Calculations on a nitrogen-on-oxygen substitution in benitoite-type KMgP3O9 (site 6k at 0.43 0.28 0.25, in the growth that favours it most) with r2SCAN with HSE06 band edges (remark: further charges may be stable) yield an E_f(q = 0, EF = E_VBM) of 1.90 eV and an E_f(q = -1, EF = E_VBM) of 4.41 eV.
With r2SCAN with HSE06 band edges, we obtain for Sb on Ge's site in Ag2HgGeS4 in Pc (in the growth that favours it most) (remark: further charges may be stable) an E_f(q = +1, EF = E_VBM) of -0.37 eV and an E_f(q = -1, EF = E_VBM) of 2.00 eV.
Calculations on the oxygen vacancy in Pb4Zr3TiO12 in Cm (site 2a at 0.2 0 0.1, in the growth that favours it most) with r2SCAN with HSE06 band edges (remark: further charges may be stable; The perfect crystal gains by a distortion that a defect or a carrier set off in another calculation, so it is probably unstable at 0 K, and these numbers are for the undistorted form) yield an E_f(q = +2, EF = E_VBM) of -3.30 eV, an E_f(q = +1, EF = E_VBM) of -0.40 eV and an E_f(q = 0, EF = E_VBM) of 2.30 eV.
Calculations on a nitrogen-on-tellurium substitution in Sr3TeS2 in Immm (in the growth that favours it most) with r2SCAN+rVV10 with HSE06 band edges yield an E_f(q = +1, EF = E_VBM) of 1.51 eV, an E_f(q = 0, EF = E_VBM) of 1.74 eV and an E_f(q = -1, EF = E_VBM) of 2.88 eV.
With r2SCAN with HSE06 band edges, we obtain for a hydrogen interstitial defect in ordered GaAs0.875P0.125 in F-43m (in the growth that favours it most) an E_f(q = +1, EF = E_VBM) of 1.24 eV, an E_f(q = 0, EF = E_VBM) of 2.44 eV and an E_f(q = -1, EF = E_VBM) of 3.06 eV.
Calculations on Sb on Bi's site in Hf2RuPdBi2 in I-42d (in the growth that favours it most) with r2SCAN with HSE06 band edges yield an E_f(q = 0, EF = E_VBM) of -0.08 eV.
Calculations on the nitrogen vacancy in Hf2(CN2)N2 in P-3m1 (site 2d at 1/3 2/3 0.61, in equilibrium with the phases into which the crystal would decompose) with r2SCAN with HSE06 band edges (remark: further charges may be stable) yield an E_f(q = -3, EF = E_VBM) of 14.10 eV.
With r2SCAN with HSE06 band edges, we obtain for a tungsten-on-carbon substitution in 4H-SiC in P63mc (site 2b at 1/3 2/3 0.44, in the growth that favours it most) (remark: further charges may be stable) an E_f(q = +3, EF = E_VBM) of 5.57 eV, an E_f(q = +2, EF = E_VBM) of 6.29 eV, an E_f(q = +1, EF = E_VBM) of 7.60 eV, an E_f(q = 0, EF = E_VBM) of 9.48 eV, an E_f(q = -1, EF = E_VBM) of 12.48 eV and an E_f(q = -2, EF = E_VBM) of 15.81 eV.
Calculations on Cu vacancy in AgCuIn2S4 in I-42m (in the growth that favours it most) with r2SCAN with HSE06 band edges yield an E_f(q = 0, EF = E_VBM) of 0.93 eV and an E_f(q = -1, EF = E_VBM) of 1.01 eV.
With r2SCAN with HSE06 band edges, we obtain for an yttrium-on-gallium substitution in beta-Ga2O3 (site 4i at 0.34 0 0.19, in the growth that favours it most) an E_f(q = 0, EF = E_VBM) of 1.39 eV.
With r2SCAN with HSE06 band edges, we obtain for a lithium-on-calcium substitution in Ca3MgO4 in Cmmm (site 2a at 0 0 0, in the growth that favours it most) an E_f(q = +1, EF = E_VBM) of 0.98 eV, an E_f(q = 0, EF = E_VBM) of 1.26 eV and an E_f(q = -1, EF = E_VBM) of 2.04 eV.
With r2SCAN with HSE06 band edges, we obtain for interstitial O in Ba2Hf3O8 in C2/m (in the growth that favours it most) (remark: further charges may be stable) an E_f(q = 0, EF = E_VBM) of 1.70 eV, an E_f(q = -1, EF = E_VBM) of 4.11 eV and an E_f(q = -2, EF = E_VBM) of 7.22 eV.